With EAM (force field), we obtain for Ag₇Cu (No. 69) a bulk modulus of 112 GPa.